{"compound": "monoclinic Cu3In2GaTe6 (copper indium gallium telluride)", "space_group": "Cm", "method": "GGA-PBEsol", "polycrystalline longitudinal sound velocity [km/s]": 3.530, "transverse sound velocity v_t of the polycrystalline aggregate [km/s]": 1.750, "Debye temperature derived from elastic moduli [K]": 191.3}
{"compound": "monoclinic La3Y3Bi3TeSe2", "space_group": "Cm", "method": "GGA-PBEsol", "polycrystalline longitudinal sound velocity [km/s]": 3.835, "transverse sound velocity v_t of the polycrystalline aggregate [km/s]": 2.132, "Debye temperature derived from elastic moduli [K]": 228.3}
{"compound": "tetragonal intermetallic FeAg2Cu", "space_group": "P4/mmm", "method": "GGA-PBEsol", "polycrystalline longitudinal sound velocity [km/s]": 4.572, "transverse sound velocity v_t of the polycrystalline aggregate [km/s]": 2.213, "Debye temperature derived from elastic moduli [K]": 306.2}
{"compound": "cubic CuPdAs (copper palladium arsenide)", "space_group": "F-43m", "method": "PET-OMat-S (machine-learned potential)", "polycrystalline longitudinal sound velocity [km/s]": 3.945, "transverse sound velocity v_t of the polycrystalline aggregate [km/s]": 1.459, "Debye temperature derived from elastic moduli [K]": 193.4}
{"compound": "cubic Sc3ZnO (scandium zinc oxide)", "space_group": "Pm-3m", "method": "SevenNet-l3i5 (machine-learned potential)", "polycrystalline longitudinal sound velocity [km/s]": 5.638, "transverse sound velocity v_t of the polycrystalline aggregate [km/s]": 2.944, "Debye temperature derived from elastic moduli [K]": 382.5}
{"compound": "monoclinic Li2Tl2STe2Se", "space_group": "C2", "method": "HSEsol", "polycrystalline longitudinal sound velocity [km/s]": 2.917, "transverse sound velocity v_t of the polycrystalline aggregate [km/s]": 1.532, "Debye temperature derived from elastic moduli [K]": 167.3}
{"compound": "orthorhombic Ti3Mo2WGe2Si", "space_group": "Amm2", "method": "GGA-PBEsol", "polycrystalline longitudinal sound velocity [km/s]": 5.988, "transverse sound velocity v_t of the polycrystalline aggregate [km/s]": 3.139, "Debye temperature derived from elastic moduli [K]": 422.6}
{"compound": "TiNiCo4", "space_group": "F-43m", "method": "MACE-MPA-0 (machine-learned potential)", "polycrystalline longitudinal sound velocity [km/s]": 6.343, "transverse sound velocity v_t of the polycrystalline aggregate [km/s]": 3.219, "Debye temperature derived from elastic moduli [K]": 469.3}